DFT results

PBEsol gives a substitutional Au impurity at the Ir site (14-fold site) in Zr$_3$Ir$_4$ (space group R-3, No. 148) (1 out of 16) a substitutional energy of -0.02 eV.
HSE06 gives a TiPt$_5$(100) slab (space group Cmmm, No. 65) (3.9 Å thick film) a DOS near E$_F$ (about ±0.2 eV) of 0.369 states/eV per atom.
r2SCAN+SOC gives the (110) surface of BaSr2Ca3 (space group P4/mmm) (9.7 Å film) (remark: doubtful: the cells may differ in a second way, such as a distortion that only some of them made, so their differences needn't come from the stated change) a surface energy per unit area of 0.41 J/m^2.
HSE06 predicts that a SrLa$_5$Ag$_6$(010) slab (space group Cmmm, No. 65) (8.0 Å thick film) (remark: doubtful: it includes the strain energy of another functional's geometry) has a surface energy per unit area of 0.82 J/m^2.
v2-sregTM gives a CoCrP$_2$(010) slab (space group Pmc2$_1$, No. 26) (11.5 Å thick film) a work function Φ of 4.29 eV.
PBE0 predicts that Na$_2$O (space group P4$_2$/mnm, No. 136) has a computed energy band gap of 3.09 eV.
r2SCAN gives a neutral Nb vacancy (next to 3 Nb and 5 Ta) in Ta6Nb5 (space group C2/m) (33-atom cell) a DOS near E$_F$ (about ±0.4 eV) of 1.257 states/eV per atom.
r2SCAN+rVV10 gives YMnCo$_4$ (space group F-43m, No. 216) a DOS near E$_F$ (about ±0.4 eV) of 0.836 states/eV per atom, a DOS spin polarization near E$_F$ of -63.12 % and a maximum spin magnetic moment on a single atom of 3.959 μB.
In experiments on bulk MoB (α, I41/amd), the band gap is 0 eV (metallic, no gap). HSE06 gives the (100) surface of MoB (space group I41/amd) (6.2 Å film) a computed energy band gap of 0.00 eV.
r2SCAN gives a Ca$_6$Mg$_2$N(111) slab (space group Fm-3m, No. 225) (17.7 Å thick film) an average nearest-neighbor distance of 2.686 Å, a film thickness measured between the outermost atomic centers of 14.63 Å and a separation of the closest pair of atoms of 2.378 Å.
r2SCAN+rVV10 gives a CaZnPH(11-20) slab (space group P6$_3$mc, No. 186) (4.0 Å thick film) a conduction band minimum below the vacuum level of 2.41 eV.
r2SCAN gives a Fe$_3$Ge(110) slab (space group Fm-3m, No. 225) (8.0 Å thick film) a work function Φ of 4.62 eV.